Formula	System	Theory	Remark	Result
ligand redistribution SnH₂(CH₃)₂(g) + BH₃(g) → SnH₃(CH₃)(g) + BH₂CH₃(g)	-	transition-state theory with Eckart tunneling on PW6B95-D3(BJ)//ωB97X-D3(BJ)	not checked against measurements	log10 of the rate constant in cm³ molecule⁻¹ s⁻¹ (100 °C, high-pressure limit) -16.8; log10 of the rate constant in cm³ molecule⁻¹ s⁻¹ (200 °C, high-pressure limit) -16.1; log10 of the rate constant in cm³ molecule⁻¹ s⁻¹ (300 °C, high-pressure limit) -15.5; log10 of the rate constant in cm³ molecule⁻¹ s⁻¹ (400 °C, high-pressure limit) -15.1
CrO₂Cl₂ + SiF₂ → CrO₂(SiClF₂)Cl (insertion, gas phase)	-	transition-state theory with Eckart tunneling on r2SCAN-D4//ωB97X-D3(BJ)	the same calculation in ωB97M-V missed its lab check on rates; may be far slower at low pressure	log10 of the rate constant in cm³ molecule⁻¹ s⁻¹ (100 °C, high-pressure limit) -14.9; log10 of the rate constant in cm³ molecule⁻¹ s⁻¹ (200 °C, high-pressure limit) -14.7; log10 of the rate constant in cm³ molecule⁻¹ s⁻¹ (300 °C, high-pressure limit) -14.6; log10 of the rate constant in cm³ molecule⁻¹ s⁻¹ (400 °C, high-pressure limit) -14.5
ligand-exchange reaction Mo(CH₂CHCH₂)₄(g) + SiH₃N(CH₃)₂(g) → Mo(CH₂CHCH₂)₃(N(CH₃)₂)(g) + SiH₃CH₂CHCH₂(g)	-	transition-state theory with Eckart tunneling on PBE0-D3(BJ)//ωB97X-D3(BJ)	not checked against measurements; part of the path wasn't followed, so the barrier may be higher	log10 of the rate constant in cm³ molecule⁻¹ s⁻¹ (100 °C, high-pressure limit) -45.0; log10 of the rate constant in cm³ molecule⁻¹ s⁻¹ (200 °C, high-pressure limit) -38.8; log10 of the rate constant in cm³ molecule⁻¹ s⁻¹ (300 °C, high-pressure limit) -34.8; log10 of the rate constant in cm³ molecule⁻¹ s⁻¹ (400 °C, high-pressure limit) -32.0
gas-phase protolysis InCp + CH₃SH → In(CH₃S) + CpH	-	transition-state theory with Eckart tunneling on ωB97M-V//ωB97X-D3(BJ)	this method missed its lab check on rates	log10 of the rate constant in cm³ molecule⁻¹ s⁻¹ (100 °C, high-pressure limit) -23.4; log10 of the rate constant in cm³ molecule⁻¹ s⁻¹ (200 °C, high-pressure limit) -21.4; log10 of the rate constant in cm³ molecule⁻¹ s⁻¹ (300 °C, high-pressure limit) -20.0; log10 of the rate constant in cm³ molecule⁻¹ s⁻¹ (400 °C, high-pressure limit) -19.0
silylation channel of the gas-phase RuCl₄ + SiH₂Cl₂ reaction leading to Ru(SiHCl₂)Cl₃ + HCl	-	transition-state theory with Eckart tunneling on PW6B95-D3(BJ)//ωB97X-D3(BJ)	not checked against measurements; a ground state's spin is unsure; part of the path wasn't followed, so the barrier may be higher; needs a change of spin, so may be far slower; a path in another spin may be far faster	log10 of the rate constant in cm³ molecule⁻¹ s⁻¹ (100 °C, singlet path, high-pressure limit) -25.7; log10 of the rate constant in cm³ molecule⁻¹ s⁻¹ (200 °C, singlet path, high-pressure limit) -23.3; log10 of the rate constant in cm³ molecule⁻¹ s⁻¹ (300 °C, singlet path, high-pressure limit) -21.7; log10 of the rate constant in cm³ molecule⁻¹ s⁻¹ (400 °C, singlet path, high-pressure limit) -20.5
gas-phase reaction of Ir(C₂H₄)(acac) with CH₄ to give IrH(C₂H₄)(acac)(CH₃)	acac: acetylacetonate	transition-state theory with Eckart tunneling on ωB97M-V//ωB97X-D3(BJ)	this method missed its lab check on rates; in ωB97M-V at 300 °C it's limited by collisions, so only an upper bound; overstated, as the saddle lies below the reactants; may be far slower at low pressure	log10 of the rate constant in cm³ molecule⁻¹ s⁻¹ (100 °C, high-pressure limit) -9.2; log10 of the rate constant in cm³ molecule⁻¹ s⁻¹ (200 °C, high-pressure limit) -9.2; log10 of the rate constant in cm³ molecule⁻¹ s⁻¹ (300 °C, high-pressure limit) -9.2; log10 of the rate constant in cm³ molecule⁻¹ s⁻¹ (400 °C, high-pressure limit) -9.1
gas-phase oxidative addition IrCp + H2O → IrHCp(OH)	-	transition-state theory with Eckart tunneling on PBE0-D3(BJ)//ωB97X-D3(BJ)	the same calculation in ωB97M-V missed its lab check on rates; needs a change of spin, so may be far slower; another path, which needs no crossing of spins, may set the rate; overstated, as the saddle lies below the reactants; may be far slower at low pressure; strong spin-orbit coupling is left out	log10 of the rate constant in cm³ molecule⁻¹ s⁻¹ (100 °C, singlet path, high-pressure limit) -9.3; log10 of the rate constant in cm³ molecule⁻¹ s⁻¹ (200 °C, singlet path, high-pressure limit) -9.2; log10 of the rate constant in cm³ molecule⁻¹ s⁻¹ (300 °C, singlet path, high-pressure limit) -9.4; log10 of the rate constant in cm³ molecule⁻¹ s⁻¹ (400 °C, singlet path, high-pressure limit) -9.8
reaction of BH₂Br with H₂ to form BH₃ and HBr in the gas phase	-	transition-state theory with Eckart tunneling on PW6B95-D3(BJ)//ωB97X-D3(BJ)	the same calculation in ωB97M-V missed its lab check on rates	log10 of the rate constant in cm³ molecule⁻¹ s⁻¹ (100 °C, high-pressure limit) -24.2; log10 of the rate constant in cm³ molecule⁻¹ s⁻¹ (200 °C, high-pressure limit) -21.6; log10 of the rate constant in cm³ molecule⁻¹ s⁻¹ (300 °C, high-pressure limit) -19.8; log10 of the rate constant in cm³ molecule⁻¹ s⁻¹ (400 °C, high-pressure limit) -18.6